dissociative electron capture by gaseous SiHFI to give SiHF + I⁻ by r2SCAN-D4//ωB97X-D3(BJ) (remark: not checked against measurements) → thermochemical threshold energy at 0 K -0.73 eV
the gas-phase dissociative ionization e⁻ + SiF(NMe2)2 → Si(NMe2)2⁺ + F + 2 e⁻ by B2GP-PLYP-D3(BJ)//ωB97X-D3(BJ) (remark: not checked against measurements) → thermochemical threshold energy at 0 K 12.04 eV
gas-phase DEA pathway from InF(OH)$_2$ to the fragment anion OH⁻ and its neutral counterpart InF(OH) by ωB97M-V//ωB97X-D3(BJ) (remark: not checked against measurements) → thermochemical threshold energy at 0 K 1.77 eV
the gas-phase ion-pair formation e⁻ + GeF(NH2)2 → GeF(NH2)⁺ + NH2⁻ + e⁻ by CCSD(T)//ωB97X-D3(BJ) (remark: not checked against measurements) → thermochemical threshold energy at 0 K 10.37 eV
electron-induced cleavage of a free RhCl(CO) molecule into neutral RhCl, the CO⁺ fragment ion and 2 outgoing electrons by r2SCAN-D4//ωB97X-D3(BJ) (remark: not checked against measurements; a ground state's spin is unsure) → thermochemical threshold energy at 0 K 16.21 eV
dissociative attachment process e + CFCl → Cl + CF⁻ in the gas phase by B2GP-PLYP-D3(BJ)//ωB97X-D3(BJ) (remark: not checked against measurements) → thermochemical threshold energy at 0 K 2.83 eV
gas-phase dissociative electron attachment e⁻ + AcOMe → CH3C(O)OCH2⁻ + H, parent molecule: methyl acetate by r2SCAN-D4//ωB97X-D3(BJ) (remark: not checked against measurements) → thermochemical threshold energy at 0 K 3.59 eV
gas-phase ion-pair formation e⁻ + GaF3(SMe2) → GaF2(SMe2)⁺ + F⁻ + e⁻ by B2GP-PLYP-D3(BJ)//ωB97X-D3(BJ) (remark: not checked against measurements) → thermochemical threshold energy at 0 K 9.00 eV